Calculations on the mean line of the regular Ge atoms inside the Si0.75Ge0.25 in a stack of nitrided SiO2 on Si0.75Ge0.25(110) strained to Si with PBEsol ΔSCF on HSE06 geometries (remark: one small model of the interface) yield a difference of the Ge 2p binding energy from that of gaseous GeH4 (the solid's counted from the valence band maximum of Si0.75Ge0.25, and the gas's from the vacuum level) of -7.58 eV.
With HSE06 ΔSCF, we obtain for the mean line of the regular Ge atoms inside the Si0.5Ge0.5 in a stack of SiO2 on Si0.5Ge0.5(001) strained to Si (remark: one small model of the interface; the alloy is an ordered stand-in) a difference of the Ge 2p binding energy from that of gaseous GeH4 (the solid's counted from the valence band maximum of Si0.5Ge0.5, and the gas's from the vacuum level) of -7.70 eV.
With PBEsol ΔSCF on HSE06 geometries, we obtain for the mean line of the regular Ge atoms inside the Ge in a stack of pseudomorphic Ge on Si(001) (remark: one small model of the interface) a difference of the Ge 2p binding energy from that of gaseous GeH4 (the solid's counted from the valence band maximum of Ge, and the gas's from the vacuum level) of -6.96 eV.